DFT results

InSb, Ir-for-In substitution / DD-RSH-CAM / dNN(Ir–Sb) at q = 0 2.54 Å / displacement of Ir from the lattice site in charge state 0 0.19 Å
F/Mo(100) at a coverage of 5.1 atoms/nm², recoil ejection of Mo from the surface, kick along the outward normal to the Mo atom, which has 9 Mo-Mo and 1 Mo-F bonds to the surface and lies 1.48 Å below the highest atom, 0.79 nm² cell at 0 K, one trajectory after a recoil of 7.082 eV / r²SCAN molecular dynamics / perpendicular kinetic energy E⊥ of Mo at 15.25 fs 5.41 eV / perpendicular kinetic energy E⊥ of Mo at 32.52 fs 3.62 eV / perpendicular kinetic energy E⊥ of Mo at 51.16 fs 2.76 eV / perpendicular kinetic energy E⊥ of Mo at 74.04 fs 1.96 eV / perpendicular kinetic energy E⊥ of Mo at 103.46 fs 1.28 eV / perpendicular kinetic energy E⊥ of Mo at 136.15 fs 0.83 eV
additional Cl atom in a-W₃₆Si₁₄N₅₀, in one cell, at the most stable site, with nearby atoms Si 2.12, W 2.53, W 3.14 Å away, without zero-point energy / DFT (r2SCAN) (remark: not checked against measurements; a site's energy may be too low, if the glass itself settled; a cell of the glass isn't fully settled; a most stable site has a host atom moved to another place, and a lower one may have been missed; a learned potential made the glass) / energy of solution per solute atom at the most favorable site with respect to gas-phase Cl₂ -1.25 eV
amorphous In-Zn oxide (In:Zn = 1:3), O atom (of a hydroxyl; neighbours In at 2.10 Å (which has 6 O), In at 2.20 Å (5 O), In at 2.32 Å (6 O); H at 0.973 Å; 0.97 Å from the defect) at interstitial H (charge +1; as a hydroxyl; nearest metals Zn at 2.3 Å, In at 2.5 Å, In at 2.5 Å, In at 2.7 Å and In at 2.8 Å) / LAK on r²SCAN geometries (remark: such values missed their lab check; a learned potential made the glass) / ¹⁷O quadrupole coupling C_Q (eQV_zz/h) -6.33 MHz / EFG asymmetry parameter η 0.36
α-In₂Se₃-structured Ga₂O₃ single layer, relaxed from a polar start, fourfold metal below and sixfold above / HSE06 on r²SCAN+rVV10 geometries (remark: not checked against measurements) / vacuum-aligned VBM at K (upper-side vacuum) -9.841 eV / energy of the conduction band bottom at the zone centre with the top-side vacuum level set to zero -6.861 eV
cubic CoFe in Pm3̄m, in shear on (110) along [1-11], other stresses relaxed / DFT-PBEsol / separation of the neighboring cobalt atoms pulled apart most when sheared to 0% strain 2.802 Å / separation of the neighboring cobalt atoms pulled apart most when sheared to 1.4% strain 2.822 Å / separation of the neighboring cobalt atoms pulled apart most when sheared to 3.5% strain 2.854 Å / separation of the neighboring cobalt atoms pulled apart most when sheared to 7% strain 2.912 Å / separation of the neighboring cobalt atoms pulled apart most when sheared to 10.5% strain 2.975 Å / separation of the neighboring cobalt atoms pulled apart most when sheared to 14% strain 3.043 Å
rhombohedral perovskite LaAlO₃, Si-for-O substitution / DD-RSH-CAM (remark: a further charge may be stable) / highest stable charge q 6 e / lowest value of q among the stable charge states -2 e
SiH₃CH₃/acac-covered CoSi₂(111) (Si-terminated, 3.4 acac/nm²), 1.49 nm² cell, acac: acetylacetonate / rev-vdW-DF2 (remark: this method missed its lab check on clean surfaces; the surface itself rearranges; the layer has a lower arrangement that the search missed; the clean surface's cell may differ in width) / ΔΔE_ads vs. clean surface (positive = weaker binding) 0.18 eV
PH₃ adsorbed on chlorinated α-Al₂O₃(0001) bearing 5.1 terminal Cl and 5.1 bridging OH per nm², coverage 0.73 per nm², intact / RPBE-D3//r²SCAN+rVV10 (remark: not checked against measurements) / adsorption energy, defined as E(adsorbate/surface) − E(surface) − E(free adsorbate) -0.33 eV
Cl-decorated Σ5 (210)[001] symmetric tilt grain boundary in bcc W, substituting for W, 1.11 solute atoms per nm² / PBEsol with spin–orbit coupling + Landauer transport (remark: the same calculation in r2SCAN missed its lab check on pure metals' clean boundaries; may not be converged) / increase in resistance-area product over the clean boundary -0.020 fΩ m² / area-specific resistance 1.58 fΩ m² / ⟨R⟩, average electron reflection probability 55.5 % / Landauer–Büttiker conductance per unit area 0.3524 ×10¹⁵ S/m²
InAs (110) surface, otherwise clean, reaction H2(g) + Cl* → H* + HCl(g) (exchange with a surface group; the molecule's H atom bonds to the surface group's Cl atom, and the rest of the molecule stays on the surface) at a surface In atom, a neighbouring As bears H, 1.57 nm² cell / r²SCAN+rVV10 / Bader charge on the reacting In atom in the transition state 0.96 e / Bader charge on the reacting Cl atom in the transition state -0.64 e
shorted metal-ferroelectric-metal structure of Pca2_1 Hf₀.₅Zr₀.₅O₂(001) with Ti-terminated TiN(111) as top and bottom electrodes, 8 cation planes thick, ordered alloy, rock-salt TiN strained to fit the film, abrupt single-domain model, polarization counted from cubic fluorite, with Nb in place of all the outermost cations and 1/2 O added for each outermost cation at its top interface, polarized away from the top interface / PBEsol with a finer k-mesh on r²SCAN+rVV10 geometries (remark: the same calculation in HSE06 missed its lab check; the film became distorted at an interface) / electron barrier height for polarization directed away from the interface 1.43 eV / electron barrier height for polarization directed toward the interface 0.25 eV / hole SBH at the interface on the tail side of the polarization vector 2.58 eV / p-type SBH (polarization into the interface) 3.75 eV